{"formula": "β-gallium(III) oxide", "sg": "No. 12", "case": "Sn substituting for Ga neighboring a vacant Ga site", "xc": "DFT-HSE06", "remark": "Sn_Ga–v_Ga can rearrange into a lower defect; v_Ga can rearrange into a lower defect", "binding energy (positive if they attract) (Sn_Ga(+1) + v_Ga(-1) → Sn_Ga–v_Ga(0)) [eV]": 0.84, "binding energy (positive if they attract) (Sn_Ga(+1) + v_Ga(-3) → Sn_Ga–v_Ga(-2)) [eV]": 1.54}
{"formula": "MgGeO3 (magnesium metagermanate)", "sg": "No. 61", "case": "Li substituting for Mg, 8c position, (x, y, z) = (0.16, 0.12, 0.51)", "xc": "r2SCAN with HSE06 band edges", "remark": "further charges may be stable", "zero phonon line (electron capture at charge 0) [eV]": 3.20, "relaxation energy (electron capture at charge 0) [eV]": 1.32, "mean phonon energy (electron capture at charge 0) [meV]": 65, "lower bound on the Huang Rhys factor (electron capture at charge 0)": 20.2, "classical barrier to nonradiative capture (electron capture at charge 0) [eV]": 0.67, "emission peak if radiative (electron capture at charge 0) [eV]": 1.88}
{"formula": "ullmannite-type IrSbSe", "case": "O substituting for Se, in the growth regime where the defect forms most readily", "xc": "r2SCAN with HSE06 band edges", "formation energy with Fermi level in mid gap [eV]": 1.59}
{"formula": "Co4Fe3Ge2 (01-13)", "sg": "No. 164", "case": "Co4Fe3Ge2 termination above Co4Fe3Ge2", "xc": "DFT-r2SCAN", "tensile surface stress averaged over directions [N/m]": 2.9}
{"formula": "SnCdCu2SeS3 (010)", "sg": "No. 8", "case": "half a layer of CuS termination above CuS, from the bulk band edges", "xc": "DFT-r2SCAN", "ionization energy [eV]": 5.63}
{"formula": "Cr3AlMn2Se8 (01-12)", "sg": "No. 166", "case": "half a layer of Mn termination above 2 Se and AlCr, from the bulk band edges", "xc": "DFT-HSE06", "ionization energy [eV]": 5.76}
{"formula": "Ba6Os2ON6", "sg": "R-3", "case": "(0001) surface, ending in Ba3OsN3 over O", "xc": "DFT-r2SCAN", "outer atoms move out from slab middle (Ba) [Å]": -0.08, "outer atoms move out from slab middle (N) [Å]": -0.16, "outer atoms move out from slab middle (Os) [Å]": -0.20}
{"formula": "MnCuSr2O3S (102)", "sg": "No. 129", "case": "O termination above Mn (out of SrMnO), SrO (out of SrMnO) and Cu", "xc": "DFT-r2SCAN", "moment within spheres of topmost atoms (Mn) [μB]": 3.25}